First-principles data

At the r2SCAN+rVV10 level, I-42m Cu2CdSnS4(001) on R-3c LaAlO3(01-12) shows a shortest distance across of 1.87 Å.
According to r2SCAN+rVV10, Cmcm ZrSi(111) on Pnnm In4Se3(010) has a shortest distance across of 2.76 Å and an interface dipole of -0.03 eV.
According to r2SCAN+rVV10, Pm-3m MgAu(110) on P63mc AlN(10-10) has a shortest distance across of 2.14 Å and an interface dipole of -0.12 eV.
At the r2SCAN+rVV10 level, the TbTe(100) [Fm-3m]/CdSe(10-10) [P6$_3$mc] interface shows a shortest distance across of 2.86 Å and an interface dipole of -1.21 eV.
According to r2SCAN+rVV10, the TiSi$_2$(111) [Fddd]/TlBiTe$_2$(10-14) [R-3m] interface has a shortest distance across of 2.68 Å and an interface dipole of 0.45 eV.
According to r2SCAN+rVV10, the Sc$_2$C(01-11) [P-3m1]/AgCd$_2$GaS$_4$(100) [Pmn2$_1$] interface has a shortest distance across of 1.97 Å and an interface dipole of -1.24 eV.
According to r2SCAN+rVV10, the YSi$_2$(10-11) [P6/mmm]/LaFeO$_3$(100) [Pnma] interface has a shortest distance across of 1.71 Å and an interface dipole of 0.11 eV.
At the r2SCAN+rVV10 level, the VB(010) [Cmcm]/Bi$_2$Se$_3$(0001) [R-3m] interface shows a shortest distance across of 2.42 Å and an interface dipole of -0.96 eV.